AuCuIn2S4 (gold copper indium sulfide) (I-4, #82) / DFT-r2SCAN (remark: without LO-TO splitting) / highest-frequency Γ mode without LO–TO splitting 320 1/cm